formula & system & method & remark & ionization energy of occupied level 49, counted from the highest, degenerate levels grouped [eV] & ionization energy of occupied level 50, counted from the highest, degenerate levels grouped [eV] & ionization energy of occupied level 51, counted from the highest, degenerate levels grouped [eV] \\
\hline
gaseous Cu(hfac)2 & name: bis(hexafluoroacetylacetonato)copper & G0W0@ωB97X-D3(BJ)//ωB97X-D3(BJ) & not checked against measurements & 26.0 & 33.2 & 38.6 \\